Computed values

DFT (r2SCAN) run on SiC (P63mc), interstitial Cu at the single Shockley stacking fault (4,2) on (0001), 6H polytype, Zhdanov numbers counted towards the Si face, charge +1 (remark: not checked against measurements) finished: segregation energy (on the lowest site near the fault's middle, negative if bound, from the side of the polar fault on which the guest's energy is lower) = -0.003 eV
RPBE on rescaled rev-vdW-DF2 geometries run on Mo on one top-plane N site of the N-terminated ε-TaN(10-11) surface, Mo shifts off the site during geometry optimization (remark: the same calculation in rev-vdW-DF2 missed its lab check on pure metals; reference state: metastable, as a structure with a displaced host atom lies over 1 eV lower) finished: segregation energy (from the like site 4.8 Å deep, negative if this site is favored) = -4.80 eV
r²SCAN (VASP) run on GaP (F-43m), N on P's site at the coherent twin boundary on (111), a rotation twin, charge 0 (remark: not checked against measurements) finished: segregation energy (on the site nearest the fault plane, negative if bound) = 0.014 eV, segregation energy (on the lowest site near the fault, negative if bound) = 0.001 eV, change in the fault energy per 1% of sites (of the P sites, estimated for a dilute random solution) = -0.3 mJ/m²
rev-vdW-DF2 run on TiN(100) with one Ti at 2.2 Å depth replaced by Si (remark: this method missed its lab check on pure metals; run without spin, though it may be magnetic; reference state: run without spin, though it may be magnetic) finished: segregation energy (from the like site 4.2 Å deep, negative if this site is favored) = 0.15 eV
rev-vdW-DF2 run on Ir-substituted NiAl(100) (Al-terminated, one Al → Ir, site depth 2.9 Å) (remark: this method missed its lab check on pure metals) finished: segregation energy (from the like site 5.7 Å deep, negative if this site is favored) = -0.70 eV